DFT results

We ran HSE06-D3(BJ)//r²SCAN+rVV10 with a ωB97M-V cluster correction on the etch step (*O)4Si + H2O(g) → (*O)3Si(OH) + *OH (H2O breaking the Si-O back bond) on bare α-quartz SiO2(0001), closed by siloxane bridges (1.44 nm² cell) (remark: not checked against measurements) and found that its adsorption energy before reaction (negative if bound) is -0.18 eV and its reaction energy (from the separated reactants to the product) is 1.76 eV.

When SiClN(C(CH3)(NCH3))(CH3) adsorbed on Si-terminated MnP-type RhSi(011) (axes b < a < c) is calculated with rev-vdW-DF2 (remark: this method missed its lab check), the formation energy (against CH4(g), NH3(g), SiH4(g), HCl(g) and H2(g)) is 0.58 eV.

When the Li-vacancy pair (Li_{Zn}–V_{O}) in wurtzite ZnO (charge +1, atom: Zn with 3 O at 1.89 to 1.90 Å, 2.4 Å from the defect) is calculated with PBEsol ΔSCF on r²SCAN geometries (remark: such values missed their lab check, which had only other elements), the core-level Zn 2p binding-energy shift (relative to the perfect crystal) is 1.28 eV.

When the reaction SiCl3OC(CH3)(CHC(CH3)(O))* → acac* + SiCl3* on Si-terminated NiSi2(111) (acac: acetylacetonate) is calculated with rev-vdW-DF2 (remark: this method missed its lab check; only an estimate, as no saddle converged), the energy of the transition state relative to the gas-phase reactant is -0.47 eV.

When Ru(Me-amd)2(CO)2 adsorbed on Al-terminated RuAl(100) (Me-amd: N,N'-dimethylacetamidinate) is calculated with r²SCAN+rVV10//rev-vdW-DF2 (remark: the same calculation in rev-vdW-DF2 missed its lab check), the adsorption energy (negative if bound) is -2.23 eV and the formation energy (against Ru(s), CH4(g), NH3(g), H2O(g) and H2(g)) is 12.69 eV.

When AlMe3 adsorbed on Si(100)-(2×1), with one NH2 and one H on each dimer, and every NH2 on the same side of the row (coverage 0.85 per nm², intact) is calculated with rev-vdW-DF2//r²SCAN+rVV10 (remark: not checked against measurements), the adsorption energy (against half a free Al2Me6 molecule) is -0.78 eV.

We ran HISS on chlorine incorporated in place of oxygen in an amorphous oxide of In, Ga and Zn in the atomic ratio 1:3:2 (at an O site originally bonded to Ga at 1.85 Å, In at 2.09 Å, In at 2.09 Å) (remark: a learned potential made the glass; not checked against measurements; one site in one model) and found that its reaction energy of filling the O vacancy (negative if favourable) (from ½Cl2, charge 0 when empty and +1 when filled, Fermi level at the conduction band minimum) is -0.82 eV and its reaction energy of filling the O vacancy (negative if favourable) (from ½Cl2, charge +2 when empty and +1 when filled, Fermi level at the conduction band minimum) is -1.55 eV.

We ran LAK on r²SCAN geometries on an O atom (bonded to 1 In and 2 Ga; 3.20 Å from the defect) at an O vacancy holding one H (charge -1; as H on metal; the missing O was bonded to 2 In and 1 Ga; nearest metals Ga at 2.1 Å, Ga at 2.3 Å, In at 2.6 Å, In at 2.8 Å and In at 3.5 Å) in InGaZnO4 in the amorphous phase (remark: such values missed their lab check; a learned potential made the glass; it may ionize in a larger cell; metals trap two of the electrons, and in HSE06 such forms are almost never as stable as charge +1) and found that its quadrupole coupling C_Q of ¹⁷O is 3.70 MHz.